When HPOF2 (Pnma) is calculated with r2SCAN+rVV10, the enthalpy of formation is -2.00 eV per atom.
When Cr2O3 (Immm) is calculated with r2SCAN+U, the enthalpy of formation is -2.31 eV per atom. In experiments on Cr2O3 (trigonal, R-3c), the formation enthalpy is -1140 kJ/mol (298 K).
When TlB2F7 (Pa-3) is calculated with r2SCAN0, the enthalpy of formation is -2.97 eV per atom.
We ran r2SCAN+rVV10 on monoclinic CsKBe2O3 (C2/m) and found that its enthalpy of formation is -2.30 eV per atom.
When orthorhombic Na2NiP2 (Cmcm) is calculated with r2SCAN, the enthalpy of formation is -0.53 eV per atom.
We ran r2SCAN on monoclinic LiYMn2S4 (P2/m) and found that its enthalpy of formation is -1.56 eV per atom.
When tetragonal Mn2Cu5Zn (P4/mmm) is calculated with r2SCAN, the enthalpy of formation is -0.03 eV per atom.
When trigonal cesium tellurite (P-3) is calculated with PBE, the enthalpy of formation is -1.48 eV per atom.
We ran r2SCAN+D4 on monoclinic As3POS5 (P21/m) and found that its enthalpy of formation is -0.42 eV per atom.
When Tl2AgCuF6 (Fm-3m) is calculated with HSE06, the enthalpy of formation is -1.62 eV per atom.
We ran r2SCAN on monoclinic ordered Cs0.5K0.5FeSe2 (C2) and found that its enthalpy of formation is -0.95 eV per atom.
We ran PBE0 on K2NiF4-type potassium tetrafluorozincate and found that its enthalpy of formation is -2.75 eV per atom.